DFT results

HfFe4Au [F-43m] | HISS | computed band-gap energy 0.00 eV
HfRh2Ga [I4/mmm] | HSE06 hybrid DFT | average volume per atom 15.3 Å3/atom
PdHf2 [#139] | r2SCAN-L | DOS within ~0.2 eV of E_F 0.659 states/eV per atom | mean carrier speed at the Fermi energy 4.450 10⁵ m/s
RuW2Ta2 [#12] | DFT (PBEsol) | DOS within ~0.2 eV of E_F 0.726 states/eV per atom | polycrystalline shear modulus in the Voigt-Reuss-Hill approximation 117.0 GPa | Hill-averaged Young's modulus 307.4 GPa | ν_VRH 0.313 | polycrystalline P-wave velocity 4.985 km/s | transverse acoustic velocity v_T in polycrystalline form 2.599 km/s
In4Ga2P3As3 [Pmm2] | DFT (PBEsol) | polycrystalline shear modulus in the Voigt-Reuss-Hill approximation 33.35 GPa | Hill-averaged Young's modulus 85.36 GPa | ν_VRH 0.280 | empirical Vickers hardness estimate 5.036 GPa | polycrystalline P-wave velocity 4.625 km/s
CsCl3 [#166] | AM05 (remark: doubtful: it includes the strain energy of another functional's geometry) | enthalpy of formation -1.01 eV per atom
PtMo2Nb [#40] | PET-MAD-S 1.6 (machine-learned potential) (remark: without LO-TO splitting) | ω_max(Γ) 252 cm⁻¹
Zn3Sc4Si [#166] | DFT (PBEsol) | bulk modulus B_0 88 GPa